Q: What does MACE-MPA-0 (machine-learned potential) give for Ta$_{3}$B$_{2}$ (space group P4/mbm) (+0.5% [100] uniaxial strain)?
A: The strain energy per atom is 0.446 meV per atom and the tension-positive uniaxial stress is 2.246 GPa.

Task: estimate the MACE-MPA-0 (machine-learned potential) result for Nb3WMo3 (space group Fmm2) (-1.5% uniaxial strain along [010]).
Answer: strain energy per atom 2.418 meV per atom and tension-positive uniaxial stress -3.082 GPa

Task: estimate the PBEsol result for Al$_{4}$BaO$_{7}$ (space group C2/c) (+3.6% [001] uniaxial strain).
Answer: strain energy per atom 8.443 meV per atom and tension-positive uniaxial stress 5.617 GPa

Q: What does GFN1-xTB (tight binding) give for graphite (C) (space group P63/mmc) (+3% shear strain between [11-20] and [0001])?
A: The strain energy per atom is 0.026 meV per atom and the τ$_{shear}$ is 0.035 GPa.

Q: What does PBEsol give for Hf$_{3}$Ba$_{4}$S$_{10}$ (space group I4/mmm) ([100]–[001] shear strain: +2.4%)?
A: The strain energy per atom is 1.161 meV per atom and the τ$_{shear}$ is 0.611 GPa.

Q: What does PET-OMat-S (machine-learned potential) give for CrAu5 (space group C2/m) (-1% uniaxial strain along [001])?
A: The strain energy per atom is 0.447 meV per atom and the tension-positive uniaxial stress is -0.797 GPa.

Task: estimate the EAM (force field) result for epsilon-Co (space group P4$_{1}$32) ((110) plane strained biaxially by -4.5%, remaining dimensions unchanged).
Answer: strain energy per atom 73.08 meV per atom and average in-plane normal stress (+ tensile, − compressive) -26.06 GPa

Q: What does SevenNet-0 (machine-learned potential) give for PtSrF$_{6}$ (space group Fm-3m) (biaxially strained by +4.5% in the (001) plane)?
A: The strain energy per atom is 28.04 meV per atom and the average in-plane normal stress (+ tensile, − compressive) is 3.579 GPa.

Task: estimate the r2SCAN result for CrGa$_{2}$TeO$_{8}$ (space group Cmmm) (biaxially strained by -2.4% in the (001) plane) (remark: doubtful: two programs disagree under PBEsol).
Answer: strain energy per atom 15.71 meV per atom

Task: estimate the PET-MAD-S 1.6+D3(BJ) (machine-learned potential) result for Al$_{2}$Cd$_{2}$Se$_{3}$Te$_{2}$ (space group P-3m1) (biaxially strained by +1.5% in the (0001) plane).
Answer: strain energy per atom 3.626 meV per atom and average in-plane normal stress (+ tensile, − compressive) 1.418 GPa

Q: What does PET-OMat-S (machine-learned potential) give for Nb$_{2}$Ta$_{3}$C$_{5}$ (space group Immm) ((010) plane strained biaxially by +2.25%, remaining dimensions unchanged)?
A: The strain energy per atom is 25.15 meV per atom and the average in-plane normal stress (+ tensile, − compressive) is 14.93 GPa.

Q: What does MACE-MPA-0 (machine-learned potential) give for GeSe2 (space group I-42d) (-1% biaxial strain in the (110) plane)?
A: The strain energy per atom is 0.543 meV per atom and the average in-plane normal stress (+ tensile, − compressive) is -0.304 GPa.